SevenNet-0 (machine-learned potential) run on W6CoNi3Al6 (P-6, No. 174) (remark: doubtful: the cell and its end members may not have kept one structure) finished: energy relative to the composition-weighted average of W3Co2Al3 and W3Ni2Al3 in their P-62m forms = 2.993 meV per atom